Zr6PtGa2 (P-62m) was studied in revPBE (remark: doubtful: it includes the strain energy of another functional's geometry), where its energy of formation equals -0.6 eV per atom.
MgZn2S3 (Pmn21) was studied in PBEsol, where its energy of formation equals -1.0 eV per atom.
MoTi7N8 (P2/m) was studied in PBEsol, where its energy of formation equals -1.8 eV per atom.
Within rev-vdW-DF2, PCoS3 (P4mm) is found to have an energy of formation of 0.0 eV per atom.
Within PBEsol, ZnIn2Se4 (Fd-3m) is found to have an energy of formation of -0.5 eV per atom.
Within PBE, Pb4TeSeS2 (Fmm2) (remark: doubtful: it includes the strain energy of another functional's geometry) is found to have an energy of formation of -0.3 eV per atom.
Within LDA, Cd2AsCl (P3m1) is found to have an energy of formation of -0.4 eV per atom.
HfZrS3O (Imma) (Imm2 configuration, 36% heteroatomic pairs) was studied in r2SCAN (remark: doubtful: it includes the strain energy of another functional's geometry), where its energy of formation equals -2.1 eV per atom.
2H-silicon carbide (initial structure: wurtzite) was studied in PBEsol, where its energy of formation equals -0.3 eV per atom. Measurements on SiC (β, cubic, F-43m) find a formation enthalpy of -65.3 kJ/mol, or -0.338 eV/atom (298 K).
Within LDA, La2Ag4SnGa (R-3m) is found to have an energy of formation of -0.4 eV per atom.
GeSi2C2Sn (P3m1) was studied in LDA (remark: doubtful: it includes the strain energy of another functional's geometry), where its energy of formation equals 0.1 eV per atom.
Within MACE-MPA-0 (machine-learned potential), Pb5S2SeTe2 (R3m) is found to have an energy of formation of -0.3 eV per atom.